Computed values

crystal  symmetry  case  method  remark  result
(0001) surface of β-Si3N4 with 6.0 NH2 nm⁻² and 6.0 NH nm⁻²  -  etch step (*N)2(*NH)SiF + H2O(g) → (*N)(*NH)SiF(OH) + *NH (H2O breaking the Si-N back bond (to *N)), periodic surface cell, 1.50 nm² in area  RPBE//r2SCAN+rVV10  r2SCAN+rVV10 missed its lab check on barriers; a lower path may exist  activation barrier relative to the adsorbed state 3.01 eV; ΔE_TS (relative to the separated reactants) 2.86 eV; reverse barrier 2.07 eV
clean Ru(0001) surface  -  full inhibitor layer of phenol (bound by phenol → C6H5O* + ½ H2), grafting density 2.5 molecules/nm², 1.57 nm² simulation cell  optB88-vdW//r2SCAN+rVV10  r2SCAN+rVV10 missed its lab check on layers' densities and losses  average reaction energy per molecule -2.28 eV; ΔE for re-adding the most weakly bound molecule to the layer -1.74 eV
monoclinic HfO2  P2_1/c  technetium dopant on a hafnium site, lowest-energy configuration for each charge state  DFT-HSE06  not checked against measurements  relaxation volume in charge state 0 -1.5 Å³
gas-phase addition Mo((CH3)3CN)2(N(CH3)2)2 + H2 → MoH((CH3)3CNH)((CH3)3CN)(N(CH3)2)2  -  -  transition-state theory with Eckart tunneling on r2SCAN-D4//ωB97X-D3(BJ)  not checked against measurements; may be far slower at low pressure  log10 rate constant (cm3 molecule-1 s-1, 100 °C, high-P limit) -33.4; log10 rate constant (cm3 molecule-1 s-1, 200 °C, high-P limit) -29.3; log10 rate constant (cm3 molecule-1 s-1, 300 °C, high-P limit) -26.5; log10 rate constant (cm3 molecule-1 s-1, 400 °C, high-P limit) -24.5
ZrO2  P4_2/nmc  antimony dopant on a zirconium site  DFT-HSE06  this method missed its lab check  maximum stable charge state 1 e; lowest stable defect charge state -1 e
V_O in a-In-Ga-Zn-O (In:Ga:Zn = 4:1:1)  -  Fermi level at the conduction band edge, relative to ½O2  DFT-HSE06  a learned potential made the glass; not checked against measurements  formation energy spread (1σ) over sites at charge +2 0.58 eV
the gas-phase dissociative electron attachment e⁻ + GeMe(vinyl) → GeMe⁻ + C2H3  -  -  r2SCAN-D4//ωB97X-D3(BJ)  not checked against measurements  reaction threshold energy from thermochemistry at 0 K 2.03 eV
α-quartz SiO2(0001) with 9.7 geminal silanols per nm²  -  band of the O-H stretch of hydrogen-bonded OH bonded to Si (the higher in wavenumber of 2 such; 7 modes per cell), computational cell 1.4 nm² in area  r2SCAN+rVV10  such values missed their lab check in r2SCAN+rVV10  harmonic vibrational frequency of the band's lowest mode 3563 cm-1; harmonic wavenumber of the highest mode in the band 3583 cm-1